Computed values

crystal, case, theory, remark, segregation energy from a substitutional site in bulk RuAl (negative if bound) (most stable site) [eV]
Mn substituting for Ru at the coincidence interface of RuAl(110) with Si-terminated 3C-SiC(111), "one solute atom per 1.64 nm², matched at 13:20 surface cells, rotated by 16.1°, SiC strained by 0.8% and -1.3%", RPBE, "not checked against measurements; an idealized interface, with no sites tried inside the SiC", -0.16